Computed values

zinc-blende AlAs (F-43m), Al on As's site, net spin 2 μB at charge 0 and 1 μB at charge -1 by DFT-r2SCAN -> mass-weighted displacement ΔQ between the charge states (0/-1) 2.49 amu^½ Å, largest displacement of an atom between the charge states (0/-1) 0.14 Å
free-standing (001) slab of polar orthorhombic (Pca21) ZrO2 with 6 cation layers, polar axis c, each 1 by 2 cell of 53 Å² takes up 2 OH⁻ on the positive face and as many H⁺ on the negative, and has 1 O vacancy plus mid-film doping with 2 La for Zr by PBEsol on r2SCAN+rVV10 geometries (remark: not checked against measurements; the doped film is only metastable; includes a rearrangement of a face; sensitive to the arrangement of H; its sign can depend on which middle layer the dopants took) -> change on doping in the vacuum-level step (polarization's positive face minus polarization's negative face) -1.37 eV
amorphous InGaZnO4 with 6.9 OH per nm², surface Ga atom (bonded to 4 O, and to O of the adsorbate; 2.2 Å below the adsorbate-free surface's top heavy atom) beside the adsorbed product of the step O-HfCl3* + H2O → O-HfCl2(OH)* + HCl (earlier: HfCl4 binds at O-H and loses Cl as HCl), coverage 0.86 per nm² by r2SCAN ΔSCF on r2SCAN+rVV10 geometries (remark: its lab check passed, but had no case like this; one small patch, and a learned potential made the glass; the surface is metastable, as it has a lower form; its calibration, in a metal, may not carry over; the product may have lower forms) -> core-level Ga 2p3/2 binding energy (from the vacuum level of the adsorbate-free surface, calibrated to one measured line) 1121.94 eV
Ar diffusion along the coincidence interface of Ru(0001) with Ti-terminated TiN(111), matched at 16:13 surface cells, rotated by 13.9°, TiN strained by 0.3% and 0.3% by RPBE (remark: the same calculation in r2SCAN missed its lab check; an idealized interface) -> segregation energy from its most stable site in bulk Ru (negative if bound) -1.75 eV
aluminum nitride, complex of Y substituting for Al and interstitial N, charge +1, spin 1, about C1 symmetry, nucleus: Al with 4 N at 1.81 to 1.86 Å, 1.81 Å from the atom with the most spin by DFT-HSE06 -> quadrupole coupling eQVzz/h of ²⁷Al 12.2 MHz, field-gradient asymmetry η 0.30, net spin on the atom (in its Voronoi cell) 0.031 electrons, net s spin on the atom (in its PAW sphere) 0.002 electrons, net p spin on the atom (in its PAW sphere) 0.010 electrons, net d spin on the atom (in its PAW sphere) 0.013 electrons
Ga2O3 (C2/m), β-gallia-type structure, axes b < c < a, β = 104°, in compression along [001], other stresses relaxed by RPBE (remark: past the first instability in r2SCAN) -> true compressive stress (at 23% compressive strain) 70.9 GPa, true compressive stress (at 24% compressive strain) 74.2 GPa
outward diffusion of C at the TiN(100) surface, from the preferred subsurface site in the top 2.15 Å to the preferred adsorption site, at 1.4 C atoms per nm² by r2SCAN+rVV10 on rescaled rev-vdW-DF2 geometries (remark: not checked against measurements; a host atom moved far off its site) -> overall barrier (without zero-point energy) 1.26 eV
gallium arsenide, complex of an As antisite on the Ga site and B substituting for Ga, charge 0, atom: B with 4 As at 2.10 to 2.18 Å, part of the defect by DFT-r2SCAN -> Bader charge of B (ground state) 0.25 e
reaction AlI3* → AlI2* + I* on Al-terminated γ-TiAl(110) precovered with 8.8 Cl per nm², 1.37 nm² surface supercell by RPBE//rev-vdW-DF2 (remark: the surface itself rearranges; the layer rearranges into a higher form than its reference, and a lower one may exist; the layer has a lower arrangement that the search missed; the search may have missed a lower arrangement of the layer; may include a further rebuilding of the surface; the layer is metastable) -> activation barrier from the adsorbed reactant 0.44 eV
P21/c monoclinic HfO2 with cation-site Sc (6.25%) and anion-site H (3.12%), cell and ions relaxed to zero stress, single Hf30Sc2O62H2 SQS cell by r2SCAN+rVV10 -> mean static permittivity (at fixed strain) 16.9, lowest principal static permittivity (at fixed strain) 14.1, middle principal static permittivity (at fixed strain) 17.6, highest principal static permittivity (at fixed strain) 18.9
β-Si3N4(0001) with respective NH2 and NH surface densities of 6.0 and 6.0 nm⁻², reaction N-SiH2(NHtBu)* + H → N-SiH2* + tBuNH2 (ligand's removal by a hydrogen atom; following N-H* + SiH2(NHtBu)2 → N-SiH2(NHtBu)* + tBuNH2; the grafted Si is bonded to one NH of the surface), 1.50 nm² surface cell by HSE06-D3(BJ)//r2SCAN+rVV10 with a CCSD(T) cluster correction (remark: not checked against measurements; includes a rearrangement after desorption; the saddle covers only part of the step) -> overall barrier (largest rise from any state to a later one, desorption included) 0.57 eV
amorphous SiO2 with 4.1 OH per nm², reaction O-H* + O-WCl5* → (O)2WCl4* + HCl (later ligand exchange; following O-H* + WCl6 → O-WCl5* + HCl; the grafted W is bonded to one O of the surface), 1.45 nm² cell by ωB97M-V//r2SCAN+rVV10 (remark: r2SCAN+rVV10 missed its lab check on barriers; may be largely strain; one patch of a glass that a learned potential made) -> activation barrier 1.89 eV, reverse barrier (from the adsorbed products) 1.48 eV
hafnium carbide (Fm-3m), vacancy-mediated Sc diffusion, substitutional on the Hf site, paired with V_Hf by PBEsol on r2SCAN geometries (remark: not checked against measurements; a lower path may be missing; activation energies built on it missed their lab check) -> migration barrier (in all three dimensions) 5.61 eV, top of the highest hop in which the guest moves (above the lowest guest-vacancy pair) 5.61 eV
amorphous mixed oxide of indium, gallium and zinc in the atomic proportions 10:1:1, O atom (bonded to 2 In and 1 Ga at 1.89 to 2.12 Å), defect-free quenched configuration #7 by LAK on r2SCAN geometries (remark: such values missed their lab check; a learned potential made the glass) -> quadrupole coupling C_Q of ¹⁷O 3.77 MHz
oxygen interstitial (O_i) in amorphous In-Zn oxide with In:Zn = 1:1, at a site where it rests at charge 0 as a peroxide ion, with O bonded to Zn at 1.99 Å, Zn at 2.16 Å, In at 2.21 Å, and O bonded to Zn at 2.12 Å, Zn at 2.19 Å, In at 2.30 Å by DD-PBE0 (remark: a learned potential made the glass; not checked against measurements, and a related check on crystals missed; one site in one model; includes a lasting rearrangement of the glass) -> transition level below conduction band (0/-2) 0.96 eV
Ni in place of one Si atom 5.1 Å below the Si/Ti-terminated Ti5Si3(0001) surface by rev-vdW-DF2 -> height of Ni above the clean surface's top atoms -5.10 Å, displacement of Ni from the lattice site 0.04 Å, distance from Ni to the nearest Ti 2.56 Å, distance from Ni to the nearest Si 2.88 Å, Bader charge of Ni -1.48 e, largest displacement of a host atom 0.08 Å
(V_O + H) near the interface of GaN(0001) with overlying Al2O3, 1.1 Å inside the a-Al2O3 layer, measured from interface 2 with the N-face (000-1) of GaN by HISS (remark: one site in one model; the passivant doesn't stay bonded at the defect; the defect moves or rebonds away from this site; includes a wider rearrangement of the stack; its depth differs with its charge; the same calculation in HSE06 missed its lab check) -> transition level above valence band of GaN (+3/+1) 2.56 eV
gaseous In(NH2)(NHtBu)2, name: amidobis(tert-butylamido)indium by binary-encounter-Bethe (BEB) theory on Hartree-Fock orbitals with an ωB97M-V threshold (remark: not checked against measurements) -> electron energy at the peak of the ionization cross section 78 eV
SiBr2I2* on Si-terminated Mo5Si3(110) by rev-vdW-DF2 -> shortest bond from adsorbate Si to surface Si 2.58 Å, shortest bond from adsorbate I to surface Mo 2.81 Å, Br-Si bond length within the adsorbate 2.31 Å, Si-I bond length within the adsorbate 2.80 Å
4H-silicon carbide (P6_3mc), Gd substituting for C, off-center Gd_C at the k site of the 4H polytype, +2 charge state with 1 unpaired electron, without free-carrier scattering, isotropic average by PBEsol (partly with r2SCAN force constants) + T-matrix and Boltzmann transport (remark: the same calculation in r2SCAN missed its lab check on dopants that give free carriers; the defect's scattering is probably a little low; leaves out scattering by the defect's spin or reorientation; may not be converged in the phonon mesh; from a small supercell, whose images affect the defect strongly; rough, as its distortion may be an artifact of one k-point) -> lattice thermal conductivity at 300 K (1e17 defects/cm³) 418 W/(m K), lattice thermal conductivity at 300 K (1e18 defects/cm³) 375 W/(m K), lattice thermal conductivity at 300 K (1e19 defects/cm³) 230 W/(m K), lattice thermal conductivity at 300 K (1e20 defects/cm³) 77.0 W/(m K)
amorphous GeSe2, one HF molecule, at one cell's bottleneck, centred 2.61 Å from the nearest atom of the undisturbed glass, closest contact H to Se 2.14 Å, at the transition state by r2SCAN+rVV10 (remark: a learned potential made the glass) -> harmonic wavenumber of the guest with the glass held still (highest mode) 3330 cm-1, harmonic wavenumber of the guest with the glass held still (2nd highest mode) 620 cm-1, harmonic wavenumber of the guest with the glass held still (3rd highest mode) 530 cm-1, harmonic wavenumber of the guest with the glass held still (4th highest mode) 230 cm-1, harmonic wavenumber of the guest with the glass held still (5th highest mode) 130 cm-1
Pt on Ru's site in amorphous Ru50Zr50, mean over sites by RPBE on r2SCAN geometries (remark: the same calculation in r2SCAN missed its lab check; a learned potential made the glass; sites were chosen for an easy hop of the host's atom) -> activation energy of the vacancy hop relative to Ru's own (barrier difference less binding) -0.10 eV
reaction Zr(CH3)2* → Zr(CH2)(CH3)* + H* on Al-terminated D023-ZrAl3(110) by harmonic transition-state theory on RPBE//rev-vdW-DF2 (remark: the barrier may be too low, as DFT didn't follow the whole path) -> log10 of the forward rate constant in s⁻¹ (200 °C) 3.7, log10 of the forward rate constant in s⁻¹ (300 °C) 5.3, log10 of the forward rate constant in s⁻¹ (400 °C) 6.4, log10 of the backward rate constant in s⁻¹ (300 °C, per site at unit coverages) 7.1
N_O with added H near the a-Al2O3/a-InGaZnO4 interface, distance from interface 2 into the amorphous InGaZnO4: 6.6 Å by DFT-r2SCAN (remark: one site in one model; includes a wider rearrangement of the stack; an unsure charge correction; the passivant doesn't stay bonded at the defect; not checked against measurements) -> binding energy (positive if bound) relative to a free H atom (charge +5 before and after) 2.40 eV, binding energy (positive if bound) relative to a free H atom (charge +4 before and after) 3.03 eV, binding energy (positive if bound) relative to a free H atom (charge +3 before and after) 3.12 eV
dimerized silicon (100)-(2×1) with one Si–H bond per dimer atom, reaction Si-H* + GaMe3 → Si-Me* + GaHMe2 (ligand's swap with surface hydrogen), 1.18 nm² surface cell by r2SCAN+rVV10 (remark: its k-points omit Γ, so the gap may be too wide) -> highest occupied level of the slab (before the step, relative to vacuum) -5.25 eV, lowest unoccupied level of the slab (before the step, relative to vacuum) -3.56 eV, highest occupied level of the slab (after the step, with any gaseous product gone, relative to vacuum) -5.08 eV
the reaction SiCl4* → SiCl3* + Cl* on Si-terminated TaSi2(10-12) precovered with 11.8 Si per nm², 1.53 nm² cell by optB88-vdW//rev-vdW-DF2 (remark: the same calculation in rev-vdW-DF2 missed its lab check on clean surfaces' barriers; DFT didn't follow the whole path; it binds differently on the clean surface) -> energy of the transition state less that on the clean surface, both relative to the gas -0.07 eV
initially bare monoclinic HfO2(-111), then modified (O replaced by 2 F: 1.5 per nm²), recoil ejection of HfF from the surface, kick along the outward normal to the group HfF as a whole with ligands that it shared with its neighbours, which has 6 Hf-O and 1 F-Hf bonds to the surface and whose Hf lies 1.93 Å below the highest atom, 1.31 nm² cell at 0 K, one trajectory after a recoil of 25.41 eV by r2SCAN molecular dynamics -> angle of its flight from the normal (as the HfF2O2 comes clear) 14 degrees, kinetic energy of its lateral motion (as the HfF2O2 comes clear) 0.29 eV, kinetic energy of its rotation and vibration (as the HfF2O2 comes clear) 1.95 eV, kinetic energy of the slab (as the HfF2O2 comes clear) 2.92 eV, largest displacement in the slab (as the HfF2O2 comes clear) 1.36 Å
dissociation of adsorbed cyclo[CH(CH2CH3)CH2CH2CH2CH2] into cyclo[C(CH2CH3)CH2CH2CH2CH2]* and H* on Al/Ru-terminated RuAl(110) by RPBE//rev-vdW-DF2 (remark: the reactant is unbound in this method, so this means little) -> activation barrier from the adsorbed reactant 1.24 eV
vanadium aluminum carbide (P6_3/mmc), vacancy-mediated Re diffusion, substitutional on the Al site, paired with V_Al by RPBE on r2SCAN geometries (remark: the same calculation in r2SCAN missed its lab check; diffusion in real samples may be far faster) -> activation energy of diffusion with equilibrium vacancies (against bulk Al) 4.04 eV
indium nitride, C substituting for In, defect charge +1, with off-site relaxation of C, no phonon scattering by electrons or holes, mean over crystal directions by HSE06 (partly with r2SCAN force constants) + T-matrix and Boltzmann transport (remark: the same calculation in r2SCAN missed its lab check on dopants that give free carriers; the defect's scattering is probably a little low; rough, as it's largely extrapolated to long waves; from a small supercell, whose images affect the defect strongly; rough, as an atom is too loosely held to be harmonic) -> lattice thermal conductivity at 300 K (1e21 defects/cm³) 4.37 W/(m K)
bare Rh(111), C atom (bonded to 2 H and 2 C; one of 2 alike) of intact adsorbed Ru(EtCp)2, coverage 1.01 per nm² by r2SCAN+rVV10 (remark: partly dissociated, with a bond stretched by over 18%) -> bond length C-H 1.10 Å, height above the adsorbate-free surface's top heavy atom 2.9 Å
clean rutile TiO2(110), ordered monolayer of the phosphonic acid C12H24F3O3P (R-PO(OH)2 → RPO3H* + H*, R = 12,12,12-trifluorododecyl, H* on a surface anion), 3.92 molecules per square nanometre, with 3 in the computational cell by rev-vdW-DF2 (remark: this kind of calculation missed its lab check; sensitive to the slab's thickness; not every molecule is bonded to the surface; protons moved, so the layer isn't quite the equation's product) -> monolayer thickness (from the uncoated surface's top atom to the molecules', not counting H) 14.9 Å